First-principles data

formula; space group; method; result
Ca2Sc3Sn4; P21/c; r2SCAN; "elastic constant C11 104 GPa; elastic constant C12 43.9 GPa; elastic constant C13 34.4 GPa; elastic constant C22 99.9 GPa; elastic constant C23 32.7 GPa; elastic constant C33 113 GPa"
KSr2Nb3O9; P-3m1; r2SCAN; ρλ along the worst axis 21.4 ×10⁻¹⁶ Ω m²
sodium lithium nickel oxide Na2LiNi3O6; P-1; r²SCAN+U; "nearest-neighbour bond length d(Ni–O) 1.88 Å; nearest-neighbour bond length d(Li–O) 2.22 Å; nearest-neighbour bond length d(Na–O) 2.24 Å"
YAg(CO3)2; C2/c; r2SCAN; energy separation ΔE to the next valence band 0.00 eV